First-principles data

With PET-OMat-S (machine-learned potential), we obtain for a tetragonal Co2CaAs2(101) slab (space group #139) (3.7 Å slab) a surface formation energy of 0.9 J/m2.
Calculations on an orthorhombic ZnMg2O3(010) slab (space group #71) (6.3 Å slab) with PET-OMAD-S (machine-learned potential) yield a surface formation energy of 0.9 J/m2.